Formula & System & Functional & Remark & ΔE(upright or heaped − flat-lying) [eV] \\
\hline
Sn_3/TiC(100) (clean surface) & unreacted adsorbed state & GGA-PBEsol & the same calculation in r2SCAN+rVV10 missed its lab check & 1.99 \\